Formula & Space group & Case & Method & Remark & Surface energy [J/m²] & lab value \\
\hline
stannic oxide (SnO$_2$) & P3$_2$21 & (0001) surface, 6.3 Å slab & DFT (PBE) & - & 0.84 & - \\
B20 CoSi & P213 & (001) surface, 6.6 Å film & MACE-MPA-0+D3(BJ) (machine-learned potential) & - & 2.81 & - \\
PdNiSi$_2$ & Pmn2$_1$ & (100) surface, 10.2 Å slab & DFT (PBEsol) & - & 1.80 & - \\
tin monophosphide (SnP) & P$\bar{3}$m1 & (11$\bar{2}$0) surface, 8.3 Å slab & MACE-MPA-0 (machine-learned potential) & - & 0.39 & - \\
AuAlGa & F$\bar{4}$3m & (110) surface, 4.3 Å slab & r2SCAN+D3(BJ) & doubtful: it includes the strain energy of another functional's geometry & 1.23 & - \\
fcc elemental silver & - & (001) surface, 4.0 Å slab & DFT (PBEsol) & doubtful: it includes the strain energy of another functional's geometry & 1.14 & Ag (Fm-3m): mean surface energy = 1.13 J/m² \\
pyrite-type palladium diselenide & - & (100) surface, 9.3 Å slab & r2SCAN meta-GGA & doubtful: it includes the strain energy of another functional's geometry & 0.29 & - \\
Ti$_2$NbN$_3$ & I4/mmm & (001) surface, 6.5 Å slab & DFT (PBEsol) & doubtful: it includes the strain energy of another functional's geometry & 1.74 & - \\